Relaxed structures from a DFT study of interstitial H in amorphous In-Sn oxide (In:Sn = 5:1)

They can include metastable forms and reference structures, such as a clean host or a free molecule. Learned potentials proposed many of the starting structures, and made any amorphous part.

A periodic cell (HIn50O95Sn10, charge +1), relaxed in r2SCAN:
156
Lattice="12.693 0 0 0 12.693 0 0 0 12.693" pbc="T T T"
In 8.123 8.933 0.037
In 12.019 3.33 0.121
In 0.787 6.804 0.072
Sn 3.73 0.85 0.155
In 3.381 4.636 0.282
O 2.991 6.948 0.344
O 11.626 7.763 0.4
In 2.572 10.402 0.567
O 5.746 4.657 0.759
O 8.699 5.407 0.831
O 2.329 12.473 0.982
O 9.847 9.771 1.061
O 0.551 10.103 1.116
O 5.362 0.226 1.231
O 3.951 2.614 1.161
O 12.599 1.757 1.317
O 7.082 10.326 1.33
In 0.044 12.401 1.334
In 6.083 2.565 1.38
Sn 6.908 6.21 1.543
O 8.101 2.327 1.659
In 8.882 11.585 1.915
O 8.16 7.816 1.951
O 11.416 4.163 2.121
In 9.288 3.941 2.217
O 0.926 7.038 2.235
O 2.977 5 2.286
O 10.841 12.121 2.311
O 2.869 9.146 2.439
In 3.29 7.013 2.541
O 5.497 7.181 2.822
In 9.957 8.633 2.854
In 0.669 9.051 3.022
O 7.436 5.026 3.093
In 12.621 2.548 3.22
In 6.927 9.004 3.162
In 3.61 3.347 3.302
O 10.312 6.582 3.304
O 0.726 12.127 3.338
O 7.565 12.581 3.312
In 12.264 5.891 3.41
In 5.541 12.683 3.426
O 5.525 2.184 3.453
O 2.001 2.161 3.589
O 8.651 10.138 3.679
O 3.736 11.74 3.724
O 11.53 9.461 3.942
Sn 3.516 9.717 4.282
In 11.595 11.892 4.28
In 2.251 0.329 4.435
O 8.989 3.51 4.362
O 0.268 4.245 4.41
O 5.505 9.77 4.422
O 11.575 1.409 4.562
In 6.81 3.508 4.608
O 4.767 4.612 4.591
In 8.844 5.903 4.66
O 1.607 9.879 4.746
O 3.494 7.546 4.757
O 7.566 7.669 4.803
O 0.284 7.258 4.937
In 5.594 6.641 5.037
In 8.102 11.814 5.183
O 10.049 11.966 5.609
In 10.029 2.178 5.674
O 5.903 12.102 5.662
O 7.164 5.251 5.804
O 3.613 1.668 5.944
In 11.723 8.616 6.005
O 10.021 7.101 6.146
O 2.212 4.828 6.237
O 12.347 10.887 6.214
O 8.152 1.129 6.283
O 10.927 4.03 6.347
In 1.884 6.916 6.311
In 4.04 3.827 6.422
Sn 0.286 4.163 6.408
O 3.598 10.088 6.368
O 1.802 12.526 6.429
O 6.02 2.93 6.539
Sn 5.611 10.196 6.474
O 7.638 10.263 6.682
Sn 1.561 10.546 6.709
O 5.807 8.14 6.769
In 8.229 8.112 6.829
In 5.508 0.966 6.943
O 0.659 2.4 7.291
O 0.971 8.649 7.287
In 10.798 11.573 7.487
O 10.516 1.249 7.599
O 12.676 5.802 7.554
O 10.604 9.44 7.595
Sn 2.427 1.319 7.673
O 4.952 5.497 7.67
In 10.403 5.593 7.68
In 6.876 4.466 7.846
O 8.278 6.112 8.066
Sn 8.565 1.225 8.303
O 3.472 2.943 8.307
O 2.763 6.878 8.318
O 8.517 3.242 8.394
In 4.686 7.696 8.438
O 4.041 0.304 8.518
O 5.498 10.467 8.505
O 6.677 0.668 8.742
O 1.849 10.812 8.717
O 9.066 11.922 8.819
In 11.989 1.908 8.899
O 8.362 8.709 8.878
In 7.525 10.607 8.972
O 11.227 3.986 9.184
In 3.527 4.9 9.2
O 11.735 12.325 9.287
In 1.592 8.502 9.388
O 1.408 0.971 9.468
O 5.72 3.595 9.524
O 10.832 6.73 9.463
In 10.534 8.771 9.568
O 1.573 4.24 9.654
In 3.817 11.119 9.723
In 12.612 5.555 9.804
In 5.242 1.592 10.01
In 7.896 6.946 9.971
O 3.605 8.916 9.98
O 5.896 7.483 10.074
O 9.301 1.442 10.308
In 9.513 3.644 10.265
O 12.613 9.585 10.341
Sn 0.611 11.569 10.263
O 1.13 6.996 10.728
Sn 1.62 2.631 10.792
O 8.06 5.035 10.784
H 6.389 9.314 10.764
In 10.121 12.211 10.872
O 12.386 2.191 10.995
O 9.984 10.164 10.998
O 6.954 10.06 11.067
O 3.481 2.046 11.232
O 4.241 5.355 11.159
O 2.288 11.264 11.261
O 4.834 12.461 11.278
In 6.194 4.412 11.369
O 9.165 7.695 11.439
In 4.513 7.745 11.74
O 6.477 2.285 11.908
O 11.989 5.302 11.979
O 12.072 11.889 11.975
O 9.946 3.233 12.31
In 8.503 1.711 12.397
O 1.545 3.746 12.48
In 10.225 6.282 12.507
In 11.537 9.756 12.453
O 8.696 12.37 12.548
O 4.406 9.752 12.63
In 5.908 11.243 12.627
O 6.416 7.4 12.671

A periodic cell (HIn50O95Sn10, charge +1), relaxed in HSE06:
156
Lattice="12.693 0 0 0 12.693 0 0 0 12.693" pbc="T T T"
In 0.793 6.81 0.048
O 6.395 7.433 0.002
In 12.009 3.321 0.123
In 8.119 8.926 0.052
Sn 3.749 0.854 0.162
In 3.381 4.63 0.259
O 2.988 6.943 0.311
O 11.651 7.774 0.335
In 2.547 10.423 0.548
O 5.778 4.665 0.72
O 8.732 5.437 0.849
O 2.326 12.486 0.946
O 3.98 2.618 1.15
O 9.847 9.74 1.073
O 0.554 10.117 1.145
O 5.347 0.193 1.23
O 12.561 1.763 1.344
O 7.09 10.332 1.31
In 6.105 2.603 1.374
In 0.037 12.415 1.354
Sn 6.915 6.215 1.525
O 8.115 2.365 1.663
In 8.899 11.568 1.923
O 8.144 7.82 1.963
O 11.406 4.162 2.135
In 9.289 3.971 2.24
O 0.911 7.034 2.228
O 3.036 5.02 2.255
O 10.859 12.068 2.333
O 2.872 9.15 2.432
In 3.303 7.032 2.508
O 5.493 7.18 2.808
In 9.942 8.633 2.882
In 0.669 9.035 3.022
O 7.417 5.039 3.08
In 12.612 2.543 3.245
In 6.921 9.01 3.159
In 3.615 3.363 3.28
O 10.305 6.589 3.338
O 7.57 12.557 3.316
In 5.557 0.011 3.417
O 5.536 2.205 3.432
In 12.253 5.893 3.42
O 0.712 12.235 3.367
O 2.009 2.196 3.606
O 8.637 10.128 3.666
O 3.75 11.773 3.731
O 11.54 9.419 3.948
Sn 3.514 9.744 4.26
In 11.595 11.931 4.304
In 2.274 0.364 4.449
O 8.968 3.569 4.39
O 0.229 4.247 4.431
O 5.495 9.772 4.41
O 11.494 1.433 4.55
In 6.788 3.54 4.604
O 4.741 4.613 4.599
In 8.82 5.912 4.672
O 3.494 7.559 4.737
O 1.611 9.9 4.718
O 7.543 7.67 4.801
In 5.581 6.651 4.997
O 0.274 7.239 4.962
In 8.107 11.824 5.195
O 10.05 11.853 5.622
In 10.016 2.239 5.71
O 5.916 12.111 5.672
O 7.121 5.275 5.803
O 3.613 1.683 5.962
In 11.731 8.622 6.008
O 2.202 4.857 6.241
O 9.985 7.115 6.167
O 12.369 10.908 6.211
O 8.209 1.12 6.28
In 1.914 6.94 6.277
O 3.599 10.121 6.332
In 4.035 3.84 6.43
O 10.925 4.053 6.378
Sn 0.282 4.193 6.425
O 1.824 12.543 6.431
O 6.02 2.921 6.516
Sn 5.603 10.198 6.463
O 7.619 10.24 6.67
Sn 1.572 10.564 6.693
O 5.777 8.14 6.767
In 8.174 8.079 6.83
In 5.491 0.968 6.948
O 0.654 2.427 7.287
O 1.017 8.661 7.261
In 10.819 11.564 7.499
O 10.532 1.239 7.614
O 12.65 5.799 7.59
O 10.695 9.442 7.636
Sn 2.42 1.344 7.679
O 4.953 5.465 7.734
In 10.397 5.615 7.693
In 6.869 4.43 7.847
O 8.258 6.088 8.072
Sn 8.577 1.198 8.302
O 3.435 2.986 8.287
O 2.772 6.877 8.297
O 8.518 3.212 8.374
In 4.701 7.657 8.445
O 4.038 0.333 8.526
O 5.497 10.487 8.487
O 6.687 0.646 8.71
O 1.853 10.824 8.699
O 9.069 11.898 8.815
In 11.999 1.919 8.905
O 8.37 8.697 8.86
In 7.524 10.589 8.948
O 11.207 3.978 9.206
In 3.455 4.916 9.191
O 11.745 12.314 9.303
O 1.4 0.999 9.45
In 1.602 8.484 9.367
O 5.773 3.492 9.516
O 10.804 6.722 9.492
In 10.547 8.764 9.576
O 1.543 4.226 9.688
In 3.808 11.116 9.698
In 12.583 5.537 9.82
In 5.271 1.534 10.027
In 7.899 6.934 9.967
O 3.608 8.906 9.961
O 5.902 7.484 10.084
In 9.481 3.621 10.247
O 9.281 1.418 10.306
O 12.642 9.567 10.33
Sn 0.607 11.529 10.258
O 1.118 6.981 10.7
Sn 1.623 2.612 10.804
O 8.035 5.018 10.768
H 6.417 9.313 10.764
In 10.135 12.204 10.873
O 12.397 2.185 11.003
O 10.023 10.157 10.998
O 4.237 5.294 11.131
O 6.96 10.07 11.063
O 3.477 2.004 11.228
O 2.287 11.249 11.236
In 6.181 4.362 11.334
O 4.835 12.437 11.282
O 9.132 7.684 11.453
In 4.518 7.762 11.737
O 6.499 2.256 11.936
O 11.999 5.298 12.006
O 12.094 11.867 11.982
O 9.95 3.233 12.276
In 8.531 1.712 12.42
O 1.561 3.71 12.491
In 10.239 6.296 12.493
In 11.535 9.773 12.477
O 4.368 9.742 12.634
In 5.867 11.205 12.635
O 8.806 12.398 12.587

A periodic cell (HIn50O95Sn10, charge +1), relaxed in r2SCAN:
156
Lattice="12.693 0 0 0 12.693 0 0 0 12.693" pbc="T T T"
Sn 3.863 0.931 0.136
In 12.003 3.326 0.103
In 0.811 6.819 0.062
In 3.324 4.626 0.292
O 3.044 6.983 0.344
O 11.65 7.786 0.369
O 2.349 12.472 0.674
O 5.764 4.723 0.765
O 8.743 5.441 0.844
In 2.64 10.334 0.851
O 9.855 9.797 1.027
O 5.409 0.227 1.217
O 3.981 2.653 1.171
O 0.589 10.095 1.18
O 12.58 1.736 1.294
In 0.012 12.385 1.326
In 6.12 2.682 1.406
O 7.063 10.373 1.401
Sn 6.949 6.248 1.53
O 8.119 2.355 1.657
O 8.173 7.859 1.925
In 8.89 11.601 1.925
O 11.438 4.147 2.119
In 9.311 3.96 2.22
O 0.933 6.999 2.211
O 2.94 4.98 2.293
O 10.863 12.091 2.34
In 3.355 6.966 2.547
O 2.883 9.067 2.538
O 5.524 7.183 2.829
In 9.974 8.651 2.814
O 7.465 5.038 3.083
In 0.664 8.948 3.104
In 12.649 2.519 3.201
In 6.952 9.03 3.163
In 3.621 3.345 3.318
O 10.335 6.598 3.296
O 0.768 12.164 3.306
O 7.601 12.614 3.329
O 5.54 2.184 3.447
In 12.27 5.854 3.385
In 5.575 12.671 3.396
O 2.033 2.125 3.541
O 3.75 11.694 3.628
O 8.687 10.147 3.686
O 11.527 9.464 3.959
In 11.647 11.884 4.295
In 2.304 0.31 4.433
O 8.999 3.486 4.357
O 0.288 4.224 4.397
Sn 3.542 9.681 4.356
O 5.522 9.731 4.459
O 11.62 1.405 4.573
In 6.832 3.508 4.605
O 4.782 4.614 4.573
In 8.851 5.931 4.648
O 3.507 7.522 4.795
O 7.587 7.685 4.816
O 1.621 9.923 4.75
O 0.322 7.289 4.883
In 5.619 6.647 5.068
In 8.113 11.795 5.181
O 10.066 12.043 5.586
O 5.882 12.084 5.632
In 10.023 2.131 5.654
O 7.186 5.252 5.796
O 3.607 1.648 5.928
In 11.714 8.588 6.011
O 10.044 7.072 6.141
O 2.212 4.783 6.236
O 8.108 1.106 6.291
O 10.934 3.991 6.348
In 1.873 6.87 6.325
O 12.319 10.857 6.257
In 4.048 3.808 6.409
Sn 0.282 4.125 6.395
O 3.62 10.092 6.408
O 1.79 12.504 6.412
O 6.021 2.934 6.522
Sn 5.663 10.192 6.502
O 7.676 10.266 6.662
Sn 1.552 10.529 6.713
O 5.834 8.136 6.798
In 8.293 8.164 6.843
In 5.542 0.959 6.903
O 0.662 2.372 7.304
O 0.966 8.63 7.281
O 0.001 5.792 7.509
In 10.698 11.535 7.474
O 10.471 1.254 7.593
O 4.917 5.477 7.587
O 10.511 9.393 7.565
Sn 2.422 1.286 7.666
In 10.394 5.562 7.676
In 6.877 4.496 7.83
O 8.292 6.123 8.089
Sn 8.529 1.229 8.307
O 3.502 2.884 8.323
O 2.762 6.868 8.327
O 8.507 3.254 8.381
In 4.694 7.667 8.43
O 4.033 0.267 8.474
O 5.537 10.469 8.511
O 6.632 0.728 8.745
O 1.871 10.796 8.719
O 9.001 11.916 8.826
In 11.947 1.918 8.875
O 8.307 8.695 8.912
O 11.217 3.996 9.176
In 3.548 4.873 9.191
In 7.49 10.573 9.226
O 11.668 12.329 9.237
O 10.88 6.725 9.432
In 1.619 8.477 9.383
O 1.402 0.906 9.476
O 5.722 3.653 9.492
O 1.567 4.207 9.616
In 10.491 8.737 9.57
In 3.876 11.125 9.674
In 12.63 5.546 9.791
In 5.173 1.661 9.936
In 7.826 6.955 10.002
O 3.651 8.94 9.973
O 5.757 7.056 10.063
Sn 0.539 11.548 10.151
O 9.27 1.459 10.301
In 9.489 3.664 10.252
O 12.63 9.569 10.288
O 1.162 6.978 10.723
Sn 1.595 2.613 10.778
O 8.058 5.047 10.821
In 10.096 12.233 10.873
O 12.36 2.177 10.961
O 10.037 10.184 10.963
O 3.468 2.072 11.211
O 4.14 5.195 11.181
O 7.028 10.187 11.207
O 2.22 11.223 11.22
O 4.783 12.478 11.248
In 6.15 4.474 11.35
O 9.177 7.72 11.404
In 4.577 7.837 11.733
O 6.426 2.324 11.926
H 2.237 11.937 11.925
O 12.118 11.871 11.938
O 12.001 5.312 11.971
O 9.943 3.251 12.291
In 8.471 1.751 12.383
In 11.56 9.769 12.442
O 1.505 3.697 12.481
In 10.234 6.309 12.467
O 6.45 7.434 12.642
In 5.93 11.247 12.593
O 8.813 12.443 12.596
In 8.101 9.021 12.663
O 4.37 9.799 12.669

A periodic cell (HIn50O95Sn10, charge +1), relaxed in HSE06:
156
Lattice="12.693 0 0 0 12.693 0 0 0 12.693" pbc="T T T"
In 0.818 6.826 0.039
Sn 3.89 0.928 0.132
In 11.997 3.316 0.106
In 3.324 4.617 0.26
O 3.049 6.974 0.303
O 11.677 7.796 0.306
O 5.797 4.738 0.72
O 2.37 12.483 0.667
O 8.774 5.47 0.853
In 2.638 10.372 0.876
O 9.858 9.763 1.041
O 5.391 0.18 1.217
O 4.012 2.654 1.151
O 0.601 10.115 1.214
O 12.549 1.742 1.324
In 12.686 12.397 1.347
In 6.144 2.73 1.402
O 7.07 10.369 1.389
Sn 6.958 6.257 1.51
O 8.134 2.395 1.667
O 8.164 7.857 1.942
In 8.899 11.576 1.934
O 11.429 4.148 2.13
In 9.313 3.994 2.239
O 0.92 7.004 2.203
O 2.994 4.999 2.256
O 10.869 12.045 2.36
In 3.37 6.984 2.506
O 2.899 9.076 2.53
O 5.518 7.181 2.815
In 9.957 8.646 2.845
O 7.441 5.049 3.065
In 0.664 8.941 3.111
In 12.634 2.518 3.228
In 6.946 9.037 3.156
In 3.622 3.357 3.29
O 10.329 6.598 3.333
O 0.746 12.246 3.334
O 7.6 12.585 3.333
O 5.548 2.205 3.42
In 12.263 5.86 3.39
In 5.586 12.689 3.386
O 2.033 2.159 3.563
O 3.763 11.721 3.647
O 8.673 10.135 3.676
O 11.532 9.426 3.966
Sn 3.547 9.696 4.346
In 11.637 11.917 4.316
In 2.317 0.337 4.436
O 8.981 3.562 4.386
O 0.253 4.231 4.417
O 5.518 9.73 4.454
O 11.529 1.426 4.555
In 6.809 3.541 4.595
O 4.752 4.614 4.577
In 8.829 5.931 4.663
O 1.633 9.931 4.731
O 3.511 7.535 4.779
O 7.563 7.679 4.81
O 0.314 7.279 4.903
In 5.608 6.661 5.023
In 8.118 11.803 5.193
O 10.067 11.918 5.608
O 5.902 12.092 5.644
In 10.011 2.203 5.693
O 7.137 5.273 5.794
O 3.604 1.661 5.935
In 11.718 8.598 6.017
O 2.202 4.819 6.243
O 10.007 7.092 6.167
O 8.176 1.108 6.275
In 1.895 6.898 6.301
O 12.346 10.871 6.252
In 4.041 3.822 6.41
O 10.932 4.023 6.375
Sn 0.277 4.162 6.411
O 3.625 10.121 6.382
O 1.811 12.52 6.407
O 6.017 2.922 6.491
Sn 5.66 10.194 6.497
O 7.661 10.235 6.643
Sn 1.565 10.546 6.701
O 5.804 8.134 6.801
In 8.229 8.129 6.84
In 5.509 0.963 6.902
O 0.65 2.399 7.283
O 1.012 8.643 7.265
O 12.669 5.796 7.545
In 10.727 11.522 7.494
O 10.493 1.244 7.609
O 10.607 9.397 7.618
Sn 2.407 1.315 7.66
O 4.917 5.436 7.662
In 10.387 5.584 7.694
In 6.872 4.447 7.827
O 8.268 6.09 8.092
Sn 8.541 1.198 8.298
O 3.461 2.926 8.288
O 2.77 6.866 8.312
O 8.516 3.219 8.355
In 4.705 7.62 8.44
O 4.021 0.3 8.481
O 5.542 10.499 8.499
O 6.641 0.704 8.694
O 1.87 10.817 8.705
O 9.004 11.89 8.823
In 11.963 1.928 8.879
O 8.314 8.676 8.896
O 11.197 3.986 9.195
In 3.466 4.874 9.177
In 7.49 10.548 9.217
O 11.672 12.316 9.263
O 1.38 0.945 9.441
In 1.627 8.464 9.369
O 5.788 3.532 9.483
O 10.849 6.711 9.468
O 1.526 4.187 9.639
In 10.495 8.724 9.582
In 3.865 11.131 9.644
In 12.599 5.529 9.81
In 5.202 1.593 9.947
In 7.828 6.931 9.997
O 3.649 8.945 9.953
O 5.764 7.095 10.092
In 9.46 3.631 10.235
Sn 0.533 11.517 10.155
O 9.237 1.429 10.302
O 12.67 9.556 10.293
O 1.151 6.96 10.698
Sn 1.597 2.594 10.787
O 8.034 5.02 10.803
In 10.094 12.219 10.87
O 12.369 2.168 10.971
O 10.077 10.173 10.966
O 4.141 5.094 11.137
O 3.457 2.016 11.197
O 7.067 10.215 11.213
O 2.229 11.276 11.19
O 4.807 12.466 11.239
In 6.143 4.403 11.315
O 9.143 7.705 11.413
In 4.587 7.884 11.735
H 2.247 11.964 11.909
O 6.448 2.29 11.966
O 12.01 5.308 11.997
O 12.134 11.851 11.954
O 9.948 3.24 12.261
In 8.499 1.743 12.414
O 1.517 3.667 12.486
In 10.25 6.324 12.453
In 11.562 9.785 12.468
In 5.922 11.225 12.591
O 8.887 12.457 12.628
O 6.431 7.485 12.679
In 8.1 9.016 12.673
O 4.341 9.818 12.664

A periodic cell (HIn50O95Sn10, charge -1), relaxed in r2SCAN:
156
Lattice="12.693 0 0 0 12.693 0 0 0 12.693" pbc="T T T"
In 11.995 3.349 0.112
In 0.793 6.847 0.071
Sn 3.771 0.849 0.199
In 3.302 4.601 0.33
O 2.967 6.866 0.35
O 11.62 7.789 0.374
In 2.629 10.48 0.56
O 2.107 12.681 0.708
O 5.759 4.681 0.769
O 8.74 5.451 0.836
O 9.827 9.795 1.008
O 0.588 10.124 1.089
O 5.517 0.46 1.205
O 3.933 2.654 1.194
H 4.153 11.355 1.211
In 0.021 12.425 1.323
O 12.347 1.752 1.359
In 6.094 2.607 1.366
O 7.025 10.372 1.408
Sn 6.934 6.238 1.511
O 8.12 2.394 1.659
O 8.146 7.867 1.892
In 8.886 11.602 1.911
O 11.428 4.232 2.107
In 9.307 3.993 2.226
O 0.907 7.086 2.239
O 2.91 5.007 2.341
O 10.875 12.025 2.35
In 3.301 7.02 2.526
O 2.886 9.138 2.465
O 5.505 7.194 2.789
In 9.971 8.654 2.79
In 0.698 9.111 2.987
O 7.464 5.069 3.09
In 12.595 2.563 3.218
In 6.946 9.033 3.159
In 3.613 3.348 3.301
O 10.307 6.618 3.305
O 0.762 12.127 3.332
O 7.61 12.613 3.331
In 5.58 0.017 3.371
In 12.263 5.919 3.397
O 5.538 2.209 3.469
O 1.978 2.176 3.57
O 8.691 10.144 3.669
O 3.767 11.78 3.743
O 11.554 9.43 3.927
Sn 3.547 9.735 4.292
In 11.631 11.881 4.303
In 2.268 0.356 4.449
O 9.003 3.513 4.362
O 0.183 4.244 4.415
O 5.526 9.77 4.443
O 11.593 1.403 4.586
In 6.825 3.518 4.599
O 4.786 4.622 4.564
In 8.845 5.935 4.663
O 1.628 9.884 4.747
O 3.516 7.541 4.777
O 7.57 7.683 4.801
In 5.606 6.649 5.027
O 0.279 7.213 4.971
In 8.117 11.804 5.189
O 10.069 11.983 5.619
In 10.022 2.158 5.679
O 5.921 12.115 5.665
O 7.179 5.254 5.8
O 3.59 1.643 5.923
In 11.73 8.595 5.995
O 2.186 4.774 6.156
O 10.026 7.083 6.153
O 12.331 10.834 6.237
O 8.158 1.127 6.287
In 1.886 6.865 6.307
In 4.029 3.808 6.38
O 10.911 4.001 6.385
Sn 0.265 4.132 6.405
O 3.627 10.119 6.372
O 1.753 12.526 6.424
O 6.014 2.924 6.522
Sn 5.659 10.216 6.506
O 7.676 10.251 6.633
Sn 1.57 10.534 6.702
O 5.833 8.151 6.774
In 8.267 8.168 6.844
In 5.5 0.963 6.952
O 0.649 2.381 7.317
O 0.999 8.627 7.275
O 4.913 5.461 7.548
In 10.748 11.525 7.506
O 10.503 1.245 7.613
O 12.686 5.762 7.562
O 10.544 9.384 7.577
Sn 2.417 1.292 7.683
In 10.396 5.584 7.699
In 6.857 4.49 7.833
O 8.286 6.122 8.088
Sn 8.554 1.217 8.309
O 3.455 2.928 8.257
O 2.721 6.76 8.313
In 4.652 7.599 8.344
O 8.487 3.247 8.384
O 4.035 0.3 8.51
O 5.556 10.558 8.509
O 1.851 10.821 8.687
O 6.655 0.744 8.76
O 9.018 11.909 8.822
In 11.973 1.9 8.914
O 8.299 8.714 8.915
O 11.232 3.98 9.2
In 3.567 4.831 9.209
In 7.487 10.592 9.282
O 11.743 12.307 9.261
In 1.608 8.492 9.368
O 1.424 0.931 9.499
O 5.653 3.656 9.508
O 10.878 6.716 9.465
In 10.508 8.742 9.579
O 1.595 4.182 9.72
In 3.846 11.079 9.709
In 12.658 5.532 9.801
O 3.657 8.87 9.776
O 5.759 6.967 9.957
In 7.821 6.967 9.999
In 5.252 1.61 10.06
In 9.486 3.66 10.238
Sn 0.626 11.545 10.245
O 9.306 1.459 10.293
O 12.601 9.563 10.287
O 1.157 7 10.723
Sn 1.618 2.56 10.85
O 8.068 5.053 10.798
In 10.155 12.245 10.873
O 12.368 2.154 11.002
O 10.007 10.195 10.954
O 4.144 5.264 11.214
O 2.289 11.093 11.203
O 3.515 2.09 11.268
O 7.017 10.245 11.26
O 4.778 12.459 11.303
In 6.166 4.493 11.353
O 9.174 7.731 11.396
In 4.528 7.6 11.634
O 6.518 2.361 11.855
O 12.096 11.877 11.946
O 12.019 5.328 11.973
O 9.945 3.296 12.275
In 8.517 1.76 12.404
In 10.226 6.302 12.441
O 4.295 9.482 12.432
In 11.542 9.781 12.432
O 6.47 7.318 12.548
O 1.491 3.638 12.553
In 8.075 9.026 12.648
O 8.951 12.487 12.628
In 5.697 11.062 12.669

A periodic cell (HIn50O95Sn10, charge -1), relaxed in HSE06:
156
Lattice="12.693 0 0 0 12.693 0 0 0 12.693" pbc="T T T"
In 11.989 3.34 0.118
In 0.795 6.844 0.052
Sn 3.778 0.845 0.198
In 3.296 4.595 0.311
O 2.954 6.859 0.331
O 11.645 7.801 0.319
In 2.629 10.493 0.528
O 2.133 12.672 0.736
O 5.804 4.669 0.753
O 8.77 5.468 0.85
O 9.826 9.763 1.017
O 0.608 10.138 1.103
O 5.501 0.467 1.218
O 3.946 2.661 1.173
H 4.171 11.332 1.196
In 0.034 12.436 1.335
O 12.372 1.761 1.374
In 6.104 2.601 1.359
O 7.021 10.363 1.392
Sn 6.946 6.233 1.509
O 8.126 2.416 1.657
O 8.137 7.863 1.91
In 8.899 11.577 1.915
O 11.412 4.216 2.124
In 9.302 4.006 2.246
O 0.886 7.076 2.238
O 2.961 5.021 2.315
O 10.892 11.992 2.35
In 3.313 7.029 2.503
O 2.896 9.13 2.462
O 5.5 7.183 2.782
In 9.959 8.648 2.815
In 0.705 9.098 2.975
O 7.459 5.08 3.089
In 12.591 2.555 3.24
In 6.941 9.04 3.154
In 3.622 3.358 3.279
O 10.301 6.618 3.337
O 7.607 12.577 3.334
In 5.589 0.033 3.365
In 12.251 5.919 3.414
O 0.741 12.22 3.359
O 5.546 2.227 3.456
O 1.988 2.209 3.597
O 8.685 10.132 3.653
O 3.781 11.803 3.746
O 11.569 9.388 3.919
Sn 3.548 9.751 4.276
In 11.621 11.921 4.311
In 2.291 0.381 4.45
O 8.977 3.554 4.389
O 0.15 4.243 4.432
O 5.518 9.769 4.434
O 11.51 1.425 4.566
In 6.802 3.547 4.599
O 4.762 4.622 4.573
In 8.823 5.941 4.675
O 1.635 9.901 4.72
O 3.518 7.548 4.768
O 7.544 7.679 4.795
In 5.594 6.659 4.993
O 0.262 7.188 5.009
In 8.118 11.812 5.203
O 10.069 11.892 5.628
In 10.008 2.214 5.713
O 5.932 12.124 5.682
O 7.14 5.275 5.8
O 3.593 1.655 5.937
In 11.739 8.609 5.992
O 2.174 4.801 6.15
O 9.988 7.105 6.173
O 12.35 10.85 6.222
O 8.203 1.117 6.29
In 1.914 6.886 6.286
O 3.629 10.149 6.342
In 4.016 3.823 6.384
O 10.905 4.029 6.408
Sn 0.26 4.163 6.417
O 1.771 12.544 6.413
O 6.01 2.92 6.507
Sn 5.653 10.222 6.498
O 7.66 10.224 6.604
Sn 1.578 10.554 6.684
In 8.207 8.14 6.835
O 5.805 8.155 6.776
In 5.479 0.97 6.958
O 0.638 2.408 7.303
O 1.044 8.643 7.253
In 10.767 11.518 7.513
O 10.51 1.242 7.628
O 4.918 5.433 7.604
O 12.664 5.758 7.598
O 10.637 9.393 7.615
Sn 2.406 1.313 7.678
In 10.394 5.611 7.709
In 6.848 4.456 7.834
O 8.27 6.089 8.091
O 3.415 2.96 8.231
Sn 8.559 1.189 8.312
O 2.733 6.755 8.296
O 8.47 3.213 8.391
In 4.652 7.587 8.354
O 4.024 0.329 8.518
O 5.563 10.583 8.495
O 6.653 0.754 8.738
O 1.842 10.86 8.663
O 9.009 11.884 8.818
In 11.982 1.907 8.915
O 8.317 8.696 8.892
O 11.216 3.972 9.217
In 3.558 4.822 9.22
In 1.611 8.466 9.344
In 7.486 10.557 9.278
O 11.741 12.298 9.274
O 1.403 0.972 9.469
O 5.645 3.605 9.522
O 10.856 6.709 9.489
In 10.529 8.735 9.581
O 1.598 4.191 9.749
O 3.635 8.894 9.726
In 3.826 11.087 9.675
In 12.638 5.513 9.815
In 7.831 6.947 9.987
O 5.773 7.034 9.973
In 5.27 1.573 10.078
In 9.468 3.634 10.231
Sn 0.616 11.515 10.233
O 9.292 1.428 10.297
O 12.638 9.552 10.278
O 1.133 6.99 10.702
Sn 1.618 2.559 10.847
O 8.05 5.031 10.784
In 10.157 12.229 10.874
O 12.378 2.161 11.005
O 10.049 10.181 10.952
O 4.171 5.255 11.213
O 2.294 11.149 11.183
O 3.5 2.051 11.262
O 7.046 10.246 11.263
O 4.79 12.451 11.313
In 6.173 4.44 11.351
O 9.143 7.715 11.407
In 4.546 7.589 11.649
O 6.54 2.329 11.867
O 12.11 11.862 11.95
O 12.015 5.323 11.997
O 9.95 3.274 12.252
In 8.54 1.748 12.422
In 10.237 6.319 12.439
O 4.269 9.473 12.395
O 1.496 3.633 12.546
In 11.543 9.796 12.456
O 6.455 7.339 12.59
O 8.995 12.489 12.649
In 8.066 9.008 12.662
In 5.689 11.028 12.651
